{"formula": "orthorhombic InSbS3", "sg": "No. 62", "case": "S on the Sb site", "xc": "r²SCAN+rVV10 with HSE06 band edges", "ZPL (e⁻ capture at q = 0) [eV]": 1.20, "lattice relaxation energy for electron capture by the 0 charge state [eV]": 0.42, "⟨ħω⟩ (e⁻ capture, initial q = 0) [meV]": 24, "lower bound on the Huang–Rhys factor S for electron capture in charge state 0": 17.7, "configuration-coordinate crossing-point barrier for electron capture by the 0 charge state [eV]": 0.37, "luminescence peak if a centre of charge 0 captures an electron radiatively [eV]": 0.78}